HISS run on regular Si-Si bond with added H and OH near the interface of SiO2 on Si(001) (model 3), 1.6 Å into the Si from interface 1 (remark: one site in one model; a lower structure may be missing; its depth differs with its charge; not checked against measurements) finished: binding energy (positive if bound) relative to a free H atom and a free OH radical (charge +2 before and after) = 6.71 eV, binding energy (positive if bound) relative to a free H atom and a free OH radical (charge 0 before and after) = 5.46 eV, binding energy (positive if bound) relative to a free H atom and a free OH radical (Fermi level at the VBM of Si) = 5.84 eV, binding energy (positive if bound) relative to a free H atom and a free OH radical (Fermi level at mid-gap of Si) = 5.46 eV, binding energy (positive if bound) relative to a free H atom and a free OH radical (Fermi level at the CBM of Si) = 5.46 eV